Task: estimate the TASK result for W on Ga's site with added H near the interface of amorphous SiO2 on amorphous InGaZnO4 (2.7 Å into the amorphous InGaZnO4 from interface 1) (remark: one site in one model; a metastable level in HSE06; the glass itself may hold the carrier; the passivant doesn't stay bonded at the defect; includes a wider rearrangement of the stack; an unsure charge correction; its depth differs with its charge; the same calculation in HSE06 missed its lab check).
Answer: +4/+2 trap level above the valence band edge of amorphous InGaZnO4 2.30 eV